DFT results

crystal & case & method & result \\
\hline
MgIr$_{8}$ & (110)-oriented film, approximately 12 Å thick, {100} in cubic notation & r2SCAN & N(E) within ~0.2 eV of E$_{F}$ 1.058 states/eV per atom \\
YNi$_{2}$Ga & (11$\bar{2}$0)-oriented film, slab thickness of about 12 Å, indexed in the ordered cell, Ga atoms nearest the surface replaced with Sn & PBEsol & mean nearest-neighbour distance 2.474 angstrom; thickness between the outermost atoms 10.83 angstrom; d$_{NN}$ between a substituted site and the rest of the film 2.505 angstrom \\